Calculated properties

Formula	Symmetry	Case	Method	Remark	Result
the gas-phase protolysis Ir(acac)(cod) + HN(CH3)2 → Ir(N(CH3)2)(cod) + Hacac	-	Hacac: acetylacetone (enol), acac: acetylacetonate, cod: 1,5-cyclooctadiene	ωB97X-D3(BJ)	-	d(Ir–N) of the new bond in the first product 1.94 Å; Mayer bond order (MBO) of the newly formed Ir–N bond in the first product 0.84; Hirshfeld partial charge on the Ir atom of the first product 0.25 e; length of the new hydrogen–oxygen bond in the second reaction product 1.01 Å; H–O Mayer bond order in the second product (new bond) 0.86
organosilicate glass (SiCOH) with one methyl group to three Si (modelled as Si30C10O55H30)	-	reaction Si-O + H2S → Si-SH + H-O of one molecule with one Si-O bond, at one 1.62 Å bond picked as typical, with the attacked Si bonded to 4 O, and the leaving O to 2 Si at an angle of 136° to the bond	r2SCAN on r2SCAN+rVV10 geometries	barely checked against measurements; the glass is a bond-switching model; probably about 0.2 eV too low, to judge by coupled cluster on molecules; the highest of 2 saddles	transition-state energy relative to the gas-phase molecule and pristine glass 2.16 eV; transition-state energy above the molecule's lowest state beside the bond 2.32 eV
diffusion of molybdenum along the Σ3 (111)[1-10] symmetrical tilt grain boundary in face-centered cubic rhodium	-	-	r2SCAN	this method missed its lab check	ΔE<sub>seg</sub> (reference: most stable solute site in bulk Rh, negative = segregation favored) -0.06 eV
cleavage of the Si–O bond in Si(CH<sub>3</sub>)(OH)<sub>2</sub>-OSiH<sub>3</sub>, a molecular model of low-k organosilicate glass, by aqueous HF	-	cluster-continuum, 1 added explicit waters, etchant at 1 M, addition–elimination via an adduct	DLPNO-CCSD(T)/CBS//B3LYP-D4 plus ωB97M-V/SMD solvation	this method missed its lab check; the change with temperature is unreliable	log10 k (Eyring, per bond, k in s⁻¹, 80 °C, 1 M etchant) -2.5
HfO2	-	recoiling Hf atom, monoclinic baddeleyite structure, axes a < b < c, β = 99°, bonded to 7 O, 192-atom cell at 0 K, kicked along [-0.66 0.46 -1], 10° from pointing at a bonded neighbour, on a line that passes 0.4 Å from the O atom 2.2 Å ahead	r2SCAN molecular dynamics	-	highest kinetic energy reached by any atom except the primary knock-on atom after a recoil of 11.9 eV 1.2 eV; highest kinetic energy reached by any atom except the primary knock-on atom after a recoil of 17.2 eV 2.1 eV; highest kinetic energy reached by any atom except the primary knock-on atom after a recoil of 20.6 eV 2.7 eV; highest kinetic energy reached by any atom except the primary knock-on atom after a recoil of 24.8 eV 3.5 eV; highest kinetic energy reached by any atom except the primary knock-on atom after a recoil of 29.7 eV 4.5 eV; highest kinetic energy reached by any atom except the primary knock-on atom after a recoil of 35.7 eV 5.8 eV
Al<sub>7</sub>BN<sub>8</sub>	Cm	Fe<sub>Al</sub> defect, ordered alloy, Wyckoff position 4b, coordinated by 4 N at an average distance of 1.90 Å	r2SCAN	this charge state isn't settled	nearest-neighbor Fe-N distance (charge state +2) 1.75 Å; Δr(Fe) from the lattice site, q = +2 0.11 Å
added cobalt atom in amorphous SiOₓ at x = 1.5	-	q = +1, midgap Fermi level, mean over the most stable site in each supercell	PBEsol on r2SCAN geometries	not checked against measurements; the glass is a bond-switching model; this method may prefer other sites	solution energy with bulk cobalt as the reference state 2.81 eV; formation energy with μ_Co set to the energy of an isolated Co atom -3.01 eV
Si–O bond cleavage in Si(OH)F<sub>2</sub>-OSiH<sub>3</sub> (a cluster model of SiO<sub>2</sub>) by HF in aqueous solution	-	microsolvated by 4 extra waters, 1 mol/L etchant, associative route	ωB97M-V/C-PCM//B3LYP-D4	this method missed its lab check	ΔG<sub>RC</sub> relative to isolated reactants (T = 25 °C) 25.4 kJ mol⁻¹; Gibbs free energy of the first transition state (Si-F bond formation and H transfer) relative to the separated reactants at 25 °C 48.7 kJ mol⁻¹; ΔG of the adduct intermediate with respect to the separate reactants at 25 °C 15.6 kJ mol⁻¹; ΔG(TS2, Si–O cleavage + H transfer) vs. separated reactants at 25 °C 35.5 kJ mol⁻¹; relative free energy of the product complex (PC) at 25 °C, with the sum of the isolated reactants set to zero 29.7 kJ mol⁻¹
bare Mo(110)	-	ordered monolayer of the carboxylic acid C8H8O2 (R-COOH → RCOO* + ½ H2, R = benzyl), 3.58 molecules per nm², 1 per cell	optB88-vdW on rev-vdW-DF2 geometries	this kind of calculation missed its lab check; such changes were mostly too negative; noisy by about 0.05 eV; a carboxylate has bent over, and binds through its carbon too	WF shift vs. uncoated substrate -0.69 eV
amorphous GaZnO_x (Ga/Zn = 1/5)	-	Zn atom (bonded to 4 O; 3.40 Å from the defect) at interstitial H (charge -1; as H on metal; nearest metals Zn at 1.6 Å, Zn at 1.6 Å, Zn at 2.8 Å, Zn at 2.9 Å and Zn at 3.2 Å)	LAK on r2SCAN geometries	such values missed their lab check; a learned potential made the glass; usually not the lowest form at this charge; includes a lasting rearrangement of the glass	⁶⁷Zn quadrupolar coupling constant C_Q -20.7 MHz
reaction NH* + O* → OH* + N* on Si-terminated CoSi2(111) precovered with 9.9 N per nm²	-	1.12 nm² of surface per periodic cell	optB88-vdW//rev-vdW-DF2	the same calculation in rev-vdW-DF2 missed its lab check on clean surfaces' barriers; the surface itself rearranges; the layer rearranges into a higher form than its reference, and a lower one may exist; an adsorbed state may be short-lived; the program warned about an electronic state; may include a further rebuilding of the surface; a lower minimum lies just before the saddle	activation energy relative to the separately adsorbed reactants 0.00 eV
Zr	P63/mmc	Pd migration by the interstitial mechanism	r2SCAN	not checked against measurements; activation energies built on it missed their lab check	E<sub>m</sub> (3D) 0.19 eV